Calculated properties

With r2SCAN meta-GGA, we obtain for Cd2Al8Sb2AsP5Se2 in Pm a volume of 24 Å3/atom.
Calculations on Sn2Sb3O10 in C2/m with DFT (PBEsol) yield a volume of 13 Å3/atom.
With DFT-LDA, we obtain for PdNi2Ge2Si in P4mm a volume of 13 Å3/atom.
Calculations on Co3In in Pm-3m with SevenNet-0 (machine-learned potential) yield a volume of 13 Å3/atom.
Calculations on Sr2CuAgZn in Cm with HISS yield a volume of 27 Å3/atom.
Calculations on ZrAgSi2 in P4/nmm with PET-OMAD-S (machine-learned potential) yield a volume of 16 Å3/atom.
With HSE06 hybrid DFT, we obtain for MnPtNi4 in P2/m a volume of 13 Å3/atom.
With SevenNet-0 (machine-learned potential), we obtain for La2Cr2CSi2 in I4/mmm a volume of 19 Å3/atom.
With r2SCAN meta-GGA, we obtain for LaUAs2 in P4/mmm a volume of 28 Å3/atom.
Calculations on Hf3ZrTi2Ag6 in Cmm2 with HSE06 hybrid DFT yield a volume of 19 Å3/atom.
With r2SCAN meta-GGA, we obtain for SrSb2 in P21/m a volume of 33 Å3/atom.
Calculations on Hf3TiV2Ta4C10 in Pm with r2SCAN meta-GGA yield a volume of 11 Å3/atom.
Calculations on TeAsCl in P63mc with r2SCAN+D3(BJ) yield a volume of 27 Å3/atom.
Calculations on Ag4Au5Cu in P2/m with DFT (PBEsol) yield a volume of 16 Å3/atom.
Calculations on Ta2NbGaN in Cmc21 with r2SCAN meta-GGA yield a volume of 14 Å3/atom.
With PET-OMAD-S (machine-learned potential), we obtain for CaLa2Ag2Al7 in R3m a volume of 20 Å3/atom.